PET-OMat-S (machine-learned potential) predicts that Al<sub>2</sub>GaMn (space group I4/mmm) has a volume per atom of 14 A^3/atom.